{"formula": "monoclinic HfO2(001) hydroxylated to 7.6 bridged OH groups/nm²", "case": "N atom (in C11H24N3Zr; bonded to 2 C and Zr, and to Hf of the surface) of reacted ZrCp(NMe2)3 (turned into C11H24N3Zr (with H from the slab, on Hf and O)), coverage 0.95 × 10¹⁴ cm⁻²", "xc": "PBEsol ΔSCF on r²SCAN+rVV10 geometries", "remark": "its lab check passed, but had no case like this; other products may be lower", "N 1s BE (vs. E_vac of the adsorbate-free surface, one-point calibration to experiment) [eV]": 403.09}